{"formula": "EuSrO2", "sg": "#10", "case": "+1.2% strain applied along the [001] axis", "xc": "HSEsol", "largest spin moment on one atom [μB]": 6.758}
{"formula": "MnFe2Al", "sg": "#139", "xc": "DFT-r2SCAN", "largest spin moment on one atom [μB]": 3.493}
{"formula": "spinel CdCr2O4", "sg": "Fd-3m", "xc": "DFT-r2SCAN", "largest spin moment on one atom [μB]": 2.940}
{"formula": "MnP-type iron monophosphide", "sg": "#62", "xc": "DFT-PBEsol", "largest spin moment on one atom [μB]": 0.695, "experiment": "ordered moment 0.41 μB (MnP type, for Fe, double-helix order)"}